harmonic transition-state theory on optB88-vdW//rev-vdW-DF2 predicts that the surface reaction Si2H6(ad) → SiH3SiH2(ad) + H(ad) on the Si termination of tetragonal WSi2(112) in the presence of preadsorbed Si (14.5 atoms per nm²) (slab area 1.24 × 10⁻¹⁴ cm² per cell) (remark: the same calculation in rev-vdW-DF2 missed its lab check on clean surfaces' barriers; the surface itself rearranges; the layer rearranges into a lower form than its reference; the search may have missed a lower arrangement of the layer) has a log10 of the reaction probability per collision from the gas (300 °C) of -0.3.

harmonic transition-state theory on rev-vdW-DF2 gives the reaction MoO2(acac)2* → MoO2(acac)* + acac* on Mo(321) precovered with 5.4 CH3 per nm² (1.67 nm² cell, acac: acetylacetonate) (remark: this method missed its lab check on clean surfaces' barriers; the barrier may be far too high, as the path may not begin at the reactant's lowest pose; the layer rearranges into a higher form than its reference, and a lower one may exist; the search may have missed a lower arrangement of the layer; DFT didn't follow the whole path; may be too fast, as any rise to the separated fragments isn't counted) a log10 of the reaction probability per collision from the gas (300 °C, if the layer doesn't block it) of 0.0.

harmonic transition-state theory on RPBE//rev-vdW-DF2 predicts that the reaction Al(CH3)3* → Al(CH3)2* + CH3* on Al/Ni-terminated NiAl(110) precovered with 3.0 (EtCp) per nm² (slab area 1.64 × 10⁻¹⁴ cm² per cell) (remark: the saddle has no imaginary mode on a rigid slab; the layer rearranges into a higher form than its reference, and a lower one may exist; any barrier to entering the layer is left out) has a log10 of the reaction probability per collision from the gas (300 °C, if the layer doesn't block it) of -13.6.

harmonic transition-state theory on r²SCAN+rVV10//rev-vdW-DF2 gives the reaction Ru(cymene)(chd)* → Ru(cymene)* + chd* on Ru(0001) precovered with 10.1 H per nm² (1.59 nm² cell, chd: 1,3-cyclohexadiene, cymene: p-cymene) (remark: the same calculation in rev-vdW-DF2 missed its lab check on clean surfaces' barriers; the layer rearranges into a higher form than its reference, and a lower one may exist; the search may have missed a lower arrangement of the layer; the path may rise further; any barrier to entering the layer is left out; only an estimate, as no saddle converged; may be too fast, as any rise to the separated fragments isn't counted) a log10 of the reaction probability per collision from the gas (300 °C, if the layer doesn't block it) of -0.1.

harmonic transition-state theory on rev-vdW-DF2 predicts that the reaction (CH3)3CNH2* → CH3C(CH2)(CH3)NH2* + H* on Rh(111) precovered with 9.9 F per nm² (1.01 nm² cell) (remark: this method missed its lab check on clean surfaces' barriers; any barrier to entering the layer is left out; may be too fast, as any rise to the separated fragments isn't counted) has a log10 of the reaction probability per collision from the gas (300 °C, if the layer doesn't block it) of 0.0.

harmonic transition-state theory on RPBE//rev-vdW-DF2 gives the surface reaction NH3* → NH2* + H* over Ir(211) in the presence of 1.6 adsorbed acac groups per nm² (1.82 nm² cell, acac: acetylacetonate) (remark: the layer has a lower arrangement that the search missed; counts from the reactant's rearranged layer; the search may have missed a lower arrangement of the layer; any barrier to entering the layer is left out) a log10 of the reaction probability per collision from the gas (300 °C, if the layer doesn't block it) of -4.8.

harmonic transition-state theory on r²SCAN+rVV10//rev-vdW-DF2 gives the reaction Ni(tmeda)Cl2* → Ni(CH3N(CH2)CH2CH2N(CH3)CH3)Cl2* + H* on Ni/Si-terminated NiSi(111) precovered with 2.6 N(CH3)2 per nm² (1.54 nm² cell, tmeda: tetramethylethylenediamine) (remark: the same calculation in rev-vdW-DF2 missed its lab check on clean surfaces' barriers; the barrier may be too low, as DFT didn't follow the whole path; may be too fast, as any rise to the separated fragments isn't counted; may be bound too weakly, as this method favours another spin) a log10 of the reaction probability per collision from the gas (300 °C, if the layer doesn't block it) of -8.6.

harmonic transition-state theory on optB88-vdW//rev-vdW-DF2 predicts that the reaction Cu(dmap)2* → Cu(CH3N(CH3)CH2C(CH3)O)(dmap)* + H* on Al-terminated θ-CuAl2(001) precovered with 16.4 H per nm² (1.83 nm² cell, dmap: 1-dimethylamino-2-propoxide) (remark: the same calculation in rev-vdW-DF2 missed its lab check on clean surfaces' barriers; the saddle has no imaginary mode on a rigid slab; the surface itself rearranges; the layer rearranges into a higher form than its reference, and a lower one may exist; may include a further rebuilding of the surface; may be too fast, as any rise to the separated fragments isn't counted) has a log10 of the reaction probability per collision from the gas (300 °C, if the layer doesn't block it) of 0.0.

harmonic transition-state theory on optB88-vdW//rev-vdW-DF2 predicts that the reaction NbBr5* → NbBr4* + Br* on Si-terminated NbSi2(10-12) precovered with 6.5 CH3 per nm² (slab area 1.53 × 10⁻¹⁴ cm² per cell) (remark: the same calculation in rev-vdW-DF2 missed its lab check on clean surfaces' barriers; the barrier may be far too high, as the path may not begin at the reactant's lowest pose; the surface itself rearranges; the layer rearranges into a higher form than its reference, and a lower one may exist; may include a further rebuilding of the surface; any barrier to entering the layer is left out; only an estimate, as no saddle converged; may be too fast, as any rise to the separated fragments isn't counted) has a log10 of the reaction probability per collision from the gas (300 °C, if the layer doesn't block it) of -6.7.

harmonic transition-state theory on rev-vdW-DF2 predicts that the reaction SiHCl3* → SiHCl2* + Cl* on Si-terminated tetragonal MoSi2(112) precovered with 8.1 Cl per nm² (1.24 nm² cell) (remark: this method missed its lab check on clean surfaces' barriers; the layer has a lower arrangement that the search missed; the surface itself rearranges; the layer rearranges into a higher form than its reference, and a lower one may exist; may include a further rebuilding of the surface) has a log10 of the reaction probability per collision from the gas (300 °C, if the layer doesn't block it) of -25.0.

harmonic transition-state theory on optB88-vdW//rev-vdW-DF2 gives the reaction Ti(CH3)Cl3* → TiCl3* + CH3* on Si-terminated C54-TiSi2(111) precovered with 8.8 CH3 per nm² (1.36 nm² cell) (remark: the same calculation in rev-vdW-DF2 missed its lab check on clean surfaces' barriers; the surface itself rearranges; the layer rearranges into a higher form than its reference, and a lower one may exist; may include a further rebuilding of the surface; only an estimate, as no saddle converged; may be too fast, as any rise to the separated fragments isn't counted) a log10 of the reaction probability per collision from the gas (300 °C, if the layer doesn't block it) of -21.9.

harmonic transition-state theory on RPBE//rev-vdW-DF2 gives the reaction SiCl4* → SiCl3* + Cl* on Si-terminated Mo3Si(110) precovered with 3.0 CO per nm² (slab area 1.35 × 10⁻¹⁴ cm² per cell) (remark: any barrier to entering the layer is left out; DFT didn't follow the whole path; may be too fast, as any rise to the separated fragments isn't counted) a log10 of the reaction probability per collision from the gas (300 °C, if the layer doesn't block it) of -12.8.

harmonic transition-state theory on rev-vdW-DF2 predicts that Al(CH3)2Cl(ads) → Al(CH3)Cl(ads) + CH3(ads) on the Al-terminated (110) surface of Al3Ti at a N(CH3)2 precoverage of 3.6 nm⁻² (slab area 1.4 × 10⁻¹⁴ cm² per cell) (remark: this method missed its lab check on clean surfaces' barriers; the layer rearranges into a higher form than its reference, and a lower one may exist; no saddle, as the path falls straight to the products; may be too fast, as any rise to the separated fragments isn't counted) has a log10 of the reaction probability per collision from the gas (300 °C, if the layer doesn't block it) of -3.8.

harmonic transition-state theory on rev-vdW-DF2 predicts that the reaction Co(EtCp)2* → Co(EtCp)* + (EtCp)* on Si-terminated CoSi2(111) precovered with 5.4 Cl per nm² (1.49 nm² cell) (remark: this method missed its lab check on clean surfaces' barriers; the saddle has no imaginary mode on a rigid slab; any barrier to entering the layer is left out; DFT didn't follow the whole path; the saddle is mainly another motion than the bond's breaking; may be too fast, as any rise to the separated fragments isn't counted) has a log10 of the reaction probability per collision from the gas (300 °C, if the layer doesn't block it) of -6.1.

harmonic transition-state theory on RPBE//rev-vdW-DF2 predicts that the reaction Al(CH3)2Cl* → Al(CH3)2* + Cl* on Al/Sc-terminated Al3Sc(111) precovered with 2.5 (MeCp) per nm² (slab area 2.03 × 10⁻¹⁴ cm² per cell) (remark: the surface itself rearranges; the layer rearranges into a higher form than its reference, and a lower one may exist; may include a further rebuilding of the surface; may be too fast, as any rise to the separated fragments isn't counted) has a log10 of the reaction probability per collision from the gas (300 °C, if the layer doesn't block it) of -15.8.